## tungsten carbide (space group P-6m2), solute Cd atoms, rich limits set by the pure elements or spontaneous vacancies, ignoring other compounds
optB86b-vdW on r2SCAN geometries results
remark: the same calculation in r2SCAN missed its lab check; this route is in doubt
equilibrium activation energy of diffusion by C vacancies, from its most stable site (W-rich): 8.95 eV
equilibrium activation energy of diffusion by C vacancies, from its most stable site (C-rich): 10.42 eV